Computed values

When AlGe2Se (space group R-3m) is calculated with r²SCAN+rVV10, the calculated direct band gap is 0.83 eV. When orthorhombic K3Zn3As2P (space group Cmcm) is calculated with HSE06 hybrid DFT, the calculated direct band gap is 1.35 eV and the calculated energy gap including spin-orbit interaction is 1.28 eV. When PtSnO4 (space group Pnma) is calculated with HSE06 hybrid DFT, the calculated direct band gap is 3.14 eV and the calculated energy gap including spin-orbit interaction is 3.18 eV. We ran HSE06 hybrid DFT on orthorhombic Zn2I2BrCl (space group Cmc2_1) and found that its calculated direct band gap is 3.20 eV, its calculated energy gap including spin-orbit interaction is 3.17 eV, its D_calc is 3.76 g cm⁻³ and its energy relative to the most stable decomposition products is 34 meV/atom. When cubic Mg27Te17Se6S4 (space group F-43m) is calculated with HSE06 hybrid DFT, the calculated direct band gap is 2.71 eV. When triclinic Ag3(SO4)4 (space group P-1) is calculated with HSE06 hybrid DFT, the calculated direct band gap is 1.73 eV. When rhombohedral LaZn3AlTi3O12 (space group R-3) is calculated with HSE06 hybrid DFT, the calculated direct band gap is 3.20 eV. When trigonal CaCd2F6 (space group P-3m1) is calculated with HSE06 hybrid DFT, the calculated direct band gap is 6.34 eV and the calculated energy gap including spin-orbit interaction is 5.96 eV.